Within r²SCAN with HSE06 band edges, Al on Zn's site in BeZnSn2As4 in I-4 is found to have a transition level ε(0/+1) measured from the VBM of 1.14 eV and a transition level ε(0/+1) measured down from the CBM of 0.01 eV.